Q: What does ωB97M-V//r2SCAN+rVV10 give for a neutral Y atom on Ga's site in bare GaN(11-20) surface (periodic surface cell, 1.14 nm²) (remark: r2SCAN+rVV10 missed its lab check)?
A: The segregation energy from the fifth atomic layer to the top atomic layer (negative if favourable) is -1.77 eV, the segregation energy from the fifth atomic layer to the second atomic layer (negative if favourable) is -0.27 eV, the segregation energy from the fifth atomic layer to the third atomic layer (negative if favourable) is -0.15 eV and the segregation energy from the fifth atomic layer to the fourth atomic layer (negative if favourable) is 0.04 eV.

Q: What does HSE06-D3(BJ)//r2SCAN+rVV10 give for a neutral Ge atom on Ga's site in (111)A-oriented GaAs with a clean 2×2 surface (periodic surface cell, 1.66 nm²) (remark: r2SCAN+rVV10 missed its lab check)?
A: The segregation energy from the fifth atomic layer to the top atomic layer (negative if favourable) is -0.26 eV and the segregation energy from the fifth atomic layer to the third atomic layer (negative if favourable) is -0.27 eV.

Task: estimate the ωB97M-V//r2SCAN+rVV10 result for a neutral Sn atom on C's site in H-terminated (110) face of diamond (periodic surface cell, 1.07 nm²) (remark: r2SCAN+rVV10 missed its lab check; includes a rearrangement of the surface).
Answer: segregation energy from the fifth atomic layer to the top atomic layer (negative if favourable) -7.50 eV, segregation energy from the fifth atomic layer to the second atomic layer (negative if favourable) -2.92 eV, segregation energy from the fifth atomic layer to the third atomic layer (negative if favourable) -0.66 eV and segregation energy from the fifth atomic layer to the fourth atomic layer (negative if favourable) -0.15 eV